Simulation summary

zinc-blende SiGe, vanadium diffusing interstitially, an ordered alloy, path: the lowest for long-range travel, charge 0; HSE06 (remark: a change of spin could lower the barrier; not checked against measurements); lowest principal value of the migration dipole tensor, P_saddle − ⟨P_ground⟩ with the ground state averaged over its orientations (positive when it dilates the lattice) 3.3 eV; middle principal value of the elastic dipole difference between the transition state and the orientational average of the ground state, positive for expansion 6.1 eV; highest principal value of the activation elastic dipole tensor (saddle point minus orientation-averaged ground state, positive for expansion) 9.9 eV
cuprite (dicopper oxide), palladium diffusing interstitially, path: the lowest for long-range travel, charge 0; DD-r²SCAN (remark: a rival form or path lies close; not checked against measurements); lowest principal value of the migration dipole tensor, P_saddle − ⟨P_ground⟩ with the ground state averaged over its orientations (positive when it dilates the lattice) -4.8 eV; middle principal value of the elastic dipole difference between the transition state and the orientational average of the ground state, positive for expansion -3.8 eV; highest principal value of the activation elastic dipole tensor (saddle point minus orientation-averaged ground state, positive for expansion) 2.7 eV
tetragonal germanium oxide, palladium diffusing interstitially, path: the lowest for long-range travel along one line, charge +2; r²SCAN (remark: not checked against measurements); lowest principal value of the migration dipole tensor, P_saddle − ⟨P_ground⟩ with the ground state averaged over its orientations (positive when it dilates the lattice) -3.0 eV; middle principal value of the elastic dipole difference between the transition state and the orientational average of the ground state, positive for expansion 1.1 eV; highest principal value of the activation elastic dipole tensor (saddle point minus orientation-averaged ground state, positive for expansion) 1.1 eV
cubic scandium(III) oxide, arsenic diffusing interstitially, path: the lowest for long-range travel, charge -1; r²SCAN (remark: not checked against measurements); lowest principal value of the migration dipole tensor, P_saddle − ⟨P_ground⟩ with the ground state averaged over its orientations (positive when it dilates the lattice) -4.8 eV; middle principal value of the elastic dipole difference between the transition state and the orientational average of the ground state, positive for expansion 5.6 eV; highest principal value of the activation elastic dipole tensor (saddle point minus orientation-averaged ground state, positive for expansion) 12.7 eV
zinc-blende GaAs [F-43m], Hf migration by the vacancy mechanism, path: the lowest for long-range travel, on Ga's site, paired with a vacancy of Ga, charge -2; HSE06 (remark: a rival form or path lies close; the same calculation in r2SCAN missed its lab check); lowest principal value of the migration dipole tensor, P_saddle − ⟨P_ground⟩ with the ground state averaged over its orientations (positive when it dilates the lattice) -3.5 eV; middle principal value of the elastic dipole difference between the transition state and the orientational average of the ground state, positive for expansion 0.9 eV; highest principal value of the activation elastic dipole tensor (saddle point minus orientation-averaged ground state, positive for expansion) 4.7 eV
B1 tantalum(IV) carbide, vacancy-mediated indium diffusion on the tantalum sublattice, path: the lowest for long-range travel; r²SCAN (remark: a rival form or path lies close; not checked against measurements); lowest principal value of the migration dipole tensor, P_saddle − ⟨P_ground⟩ with the ground state averaged over its orientations (positive when it dilates the lattice) 6.4 eV; middle principal value of the elastic dipole difference between the transition state and the orientational average of the ground state, positive for expansion 9.0 eV; highest principal value of the activation elastic dipole tensor (saddle point minus orientation-averaged ground state, positive for expansion) 33.5 eV
MgO [Fm-3m], S migration by the interstitial mechanism, path: the lowest for long-range travel, charge 0; GGA-PBEsol (remark: a rival form or path lies close; not checked against measurements); lowest principal value of the migration dipole tensor, P_saddle − ⟨P_ground⟩ with the ground state averaged over its orientations (positive when it dilates the lattice) -9.4 eV; middle principal value of the elastic dipole difference between the transition state and the orientational average of the ground state, positive for expansion -3.0 eV; highest principal value of the activation elastic dipole tensor (saddle point minus orientation-averaged ground state, positive for expansion) 12.4 eV
AlAs (aluminium arsenide), vacancy-mediated titanium diffusion on the aluminum sublattice, path: the lowest for long-range travel, charge -2; HSE06 (remark: not checked against measurements); lowest principal value of the migration dipole tensor, P_saddle − ⟨P_ground⟩ with the ground state averaged over its orientations (positive when it dilates the lattice) -6.0 eV; middle principal value of the elastic dipole difference between the transition state and the orientational average of the ground state, positive for expansion -2.6 eV; highest principal value of the activation elastic dipole tensor (saddle point minus orientation-averaged ground state, positive for expansion) 3.0 eV
theta-Al2O3 [C2/m], S migration by the vacancy mechanism, path: the lowest for long-range travel along one line, on O's site, paired with a vacancy of O, charge 0; DD-r²SCAN (remark: not checked against measurements); lowest principal value of the migration dipole tensor, P_saddle − ⟨P_ground⟩ with the ground state averaged over its orientations (positive when it dilates the lattice) 0.6 eV; middle principal value of the elastic dipole difference between the transition state and the orientational average of the ground state, positive for expansion 6.5 eV; highest principal value of the activation elastic dipole tensor (saddle point minus orientation-averaged ground state, positive for expansion) 14.8 eV
WC-type tantalum(III) nitride, vacancy-mediated carbon diffusion on the nitrogen sublattice, path: the lowest for long-range travel within one plane; RPBE (remark: a rival form or path lies close; a doubtful electronic state; not checked against measurements); lowest principal value of the migration dipole tensor, P_saddle − ⟨P_ground⟩ with the ground state averaged over its orientations (positive when it dilates the lattice) -5.2 eV; middle principal value of the elastic dipole difference between the transition state and the orientational average of the ground state, positive for expansion 3.8 eV; highest principal value of the activation elastic dipole tensor (saddle point minus orientation-averaged ground state, positive for expansion) 14.7 eV
GaP (gallium monophosphide), vacancy-mediated tin diffusion on the gallium sublattice, path: the lowest for long-range travel, charge -2; r²SCAN (remark: a rival form or path lies close; not checked against measurements); lowest principal value of the migration dipole tensor, P_saddle − ⟨P_ground⟩ with the ground state averaged over its orientations (positive when it dilates the lattice) -4.1 eV; middle principal value of the elastic dipole difference between the transition state and the orientational average of the ground state, positive for expansion 0.0 eV; highest principal value of the activation elastic dipole tensor (saddle point minus orientation-averaged ground state, positive for expansion) 5.7 eV
cubic yttrium(III) oxide [Ia3̄, cubic], iron diffusing interstitially, path: the lowest for long-range travel, charge 0; HSE06 (remark: a rival form or path lies close; the supercell may bias an open shell's anisotropy; not checked against measurements); lowest principal value of the migration dipole tensor, P_saddle − ⟨P_ground⟩ with the ground state averaged over its orientations (positive when it dilates the lattice) -5.2 eV; middle principal value of the elastic dipole difference between the transition state and the orientational average of the ground state, positive for expansion 3.9 eV; highest principal value of the activation elastic dipole tensor (saddle point minus orientation-averaged ground state, positive for expansion) 5.6 eV
Pt (platinum), vacancy-mediated gold diffusion on the platinum sublattice, path: the lowest for long-range travel; RPBE (remark: a rival form or path lies close; the same calculation in PBEsol missed its lab check); lowest principal value of the migration dipole tensor, P_saddle − ⟨P_ground⟩ with the ground state averaged over its orientations (positive when it dilates the lattice) -0.3 eV; middle principal value of the elastic dipole difference between the transition state and the orientational average of the ground state, positive for expansion 3.1 eV; highest principal value of the activation elastic dipole tensor (saddle point minus orientation-averaged ground state, positive for expansion) 9.2 eV
baddeleyite (zirconium oxide), antimony diffusing interstitially, path: the lowest for long-range travel within one plane, charge -1; r²SCAN (remark: a rival form or path lies close; not checked against measurements); lowest principal value of the migration dipole tensor, P_saddle − ⟨P_ground⟩ with the ground state averaged over its orientations (positive when it dilates the lattice) -4.1 eV; middle principal value of the elastic dipole difference between the transition state and the orientational average of the ground state, positive for expansion 12.2 eV; highest principal value of the activation elastic dipole tensor (saddle point minus orientation-averaged ground state, positive for expansion) 18.0 eV
rhombohedral lanthanum aluminum oxide [R3̄c, rhombohedral], palladium diffusing interstitially, path: the lowest for long-range travel, charge +2; HSE06 (remark: rough, as the host's stress is far from linear; depends on the cell's size; not checked against measurements); lowest principal value of the migration dipole tensor, P_saddle − ⟨P_ground⟩ with the ground state averaged over its orientations (positive when it dilates the lattice) -10.2 eV; middle principal value of the elastic dipole difference between the transition state and the orientational average of the ground state, positive for expansion 3.0 eV; highest principal value of the activation elastic dipole tensor (saddle point minus orientation-averaged ground state, positive for expansion) 23.1 eV
Au (gold), vacancy-mediated molybdenum diffusion on the gold sublattice, path: the lowest for long-range travel; r²SCAN (remark: the same calculation in PBEsol missed its lab check); lowest principal value of the migration dipole tensor, P_saddle − ⟨P_ground⟩ with the ground state averaged over its orientations (positive when it dilates the lattice) 1.0 eV; middle principal value of the elastic dipole difference between the transition state and the orientational average of the ground state, positive for expansion 2.6 eV; highest principal value of the activation elastic dipole tensor (saddle point minus orientation-averaged ground state, positive for expansion) 8.0 eV